* MgIn2GeO6 (No. 146): evGW@r2SCAN theoretical largest eigenvalue gap in the neighborhood of the Fermi level 4.196 eV, theoretical electronic gap between occupied and empty levels 4.196 eV
* ScSi2NbO8 (No. 82), neutral F interstitial defect (F_{i}), 48-atom cell: hybrid DFT (HSE06) (remark: doubtful) theoretical largest eigenvalue gap in the neighborhood of the Fermi level 2.015 eV
* In3Ga2P5 (No. 8), Cd incorporated on the In sublattice (Cd_{In}) (site 1 of 3), 1 in 9: hybrid DFT (HSE06) theoretical largest eigenvalue gap in the neighborhood of the Fermi level 1.639 eV, theoretical electronic gap between occupied and empty levels 0.000 eV
* NaAlP2S6 (No. 43), As incorporated on the S sublattice (As_{S}) (site 2 of 3), 1 in 24: hybrid DFT (HSE06) theoretical largest eigenvalue gap in the neighborhood of the Fermi level 1.703 eV, theoretical electronic gap between occupied and empty levels 1.703 eV, total magnetization of the cell 1 Bohr magnetons, highest spin moment of any atom 0.368 Bohr magnetons
* CsPO2H2 (Pnma), Sb substituting for P, 1 in 8: DD-r2SCANH theoretical largest eigenvalue gap in the neighborhood of the Fermi level 8.861 eV, theoretical electronic gap between occupied and empty levels 8.861 eV
* Na2LiRhH6 (No. 225), Pb incorporated on the Li sublattice (Pb_{Li}), 1 in 4: hybrid DFT (HSE06) theoretical largest eigenvalue gap in the neighborhood of the Fermi level 0.963 eV, theoretical electronic gap between occupied and empty levels 0.000 eV, total magnetization of the cell 1 Bohr magnetons, highest spin moment of any atom 0.234 Bohr magnetons
* BaSr2O3 (No. 71): DFT (PBEsol) theoretical largest eigenvalue gap in the neighborhood of the Fermi level 2.360 eV, theoretical electronic gap between occupied and empty levels 2.360 eV
* Mg2SiO4 (No. 36): hybrid DFT (HSE06) theoretical largest eigenvalue gap in the neighborhood of the Fermi level 6.749 eV, theoretical electronic gap between occupied and empty levels 6.749 eV; vs experimental value: Mg2SiO4 (forsterite, Pnma): optical gap = 7.5 eV (single crystal, onset of absorption, possibly excitonic, band gap may be higher, optical transmission)
* pseudobrookite-type Al2TiO5: DFT (PBEsol) theoretical largest eigenvalue gap in the neighborhood of the Fermi level 2.983 eV, theoretical electronic gap between occupied and empty levels 2.983 eV
* Cs4AuCuAs2 (C2/m): hybrid DFT (HSE06) theoretical largest eigenvalue gap in the neighborhood of the Fermi level 1.562 eV, theoretical electronic gap between occupied and empty levels 1.562 eV
* Ca2MgSe3 (No. 71), As incorporated on the Se sublattice (As_{Se}) (site 2 of 2), 1 in 15: DFT (PBEsol) (remark: doubtful: the moment doesn't fit the electron count, so bands are partly filled on this k-mesh) theoretical largest eigenvalue gap in the neighborhood of the Fermi level 1.735 eV, theoretical electronic gap between occupied and empty levels 0.000 eV
* SrTl2SnCl6 (R3), Cd substituting for Tl (site 2 of 2), 1 in 8: M08-HX (remark: doubtful) theoretical largest eigenvalue gap in the neighborhood of the Fermi level 3.211 eV
* Mo2SSe2Te, neutral vacant Se site (Vac_{Se}) (site 1 of 2) in a sheet, 36-atom cell: HISS theoretical largest eigenvalue gap in the neighborhood of the Fermi level 1.350 eV, theoretical electronic gap between occupied and empty levels 1.350 eV
* Na2CdGe2S6 (No. 9), Mg incorporated on the Cd sublattice (Mg_{Cd}), 1 in 4: DFT (PBEsol) theoretical largest eigenvalue gap in the neighborhood of the Fermi level 2.250 eV, theoretical electronic gap between occupied and empty levels 2.250 eV
* Ba3SiO5 (I4/mcm), Mg substituting for Si, 1 in 4: hybrid DFT (HSE06) (remark: doubtful: the k-mesh, or the interpolation on it, may be too coarse) theoretical largest eigenvalue gap in the neighborhood of the Fermi level 4.586 eV, theoretical electronic gap between occupied and empty levels 0.000 eV
* Mg2HfSnO6 (R3), Zr substituting for Hf, 1 in 4: DFT (r2SCAN) theoretical largest eigenvalue gap in the neighborhood of the Fermi level 4.705 eV, theoretical electronic gap between occupied and empty levels 4.705 eV